First-principles data

We ran r²SCAN+rVV10 on a 2-atom Sn cluster on bare β-Si3N4(0001) (lowest flat-lying form) (remark: the surface is metastable, as it has a lower form) and found that its shortest Sn-Sn distance in the cluster is 3.10 Å, its shortest adsorbate–N(surface) distance is 2.13 Å, its q_B(cluster) is 1.28 e, its sum of the Hirshfeld spin moments of the cluster atoms is 0.0 Bohr magnetons and its E_adh (vs. isolated cluster at its as-adsorbed geometry, positive if bound) is 6.30 eV.
When Sn_6 on ML 1T-HfS2 (most favorable lying-down configuration) is calculated with r²SCAN+rVV10, the shortest Sn-Sn distance in the cluster is 2.92 Å, the shortest adsorbate–S(surface) distance is 2.71 Å, the q_B(cluster) is 1.40 e, the sum of the Hirshfeld spin moments of the cluster atoms is 0.0 Bohr magnetons and the E_adh (vs. isolated cluster at its as-adsorbed geometry, positive if bound) is 2.32 eV.
When Sn_6 cluster on Ru(0001) fully covered with H occupying the fcc hollow sites (most favorable lying-down configuration) is calculated with r²SCAN+rVV10, the shortest Sn-Sn distance in the cluster is 3.05 Å, the shortest adsorbate–H(surface) distance is 2.06 Å, the q_B(cluster) is 2.20 e, the sum of the Hirshfeld spin moments of the cluster atoms is 0.0 Bohr magnetons and the E_adh (vs. isolated cluster at its as-adsorbed geometry, positive if bound) is 7.39 eV.